compound, system, method, remark, quadrupole coupling C_Q of ⁶⁷Zn [MHz], field-gradient asymmetry η
amorphous InGaZnO4, "Zn atom (bonded to 5 O; to 4 O without the defect; 3.43 Å from the defect) at an O vacancy holding two H (charge +2; as one H on metal and a hydroxyl; the missing O was bonded to 1 In and 2 Ga; nearest metals Ga at 1.9 Å, Ga at 2.1 Å, In at 2.3 Å, Zn at 2.9 Å and Zn at 3.1 Å)", r²SCAN, such values missed their lab check; a learned potential made the glass; includes a lasting rearrangement of the glass, 5.7, 0.40